First-principles data

1. tetragonal Al1 Ga1 S2 Se2 Yb1 [P4]: r2SCAN D_calc 5.02 g/cc, energy above the lowest-energy combination of other phases 70 meV atom⁻¹, cohesive energy 4.08 eV/atom
2. BaPr2Lu2O7 [P21]: r2SCAN average volume per atom 15.9 Å^3/atom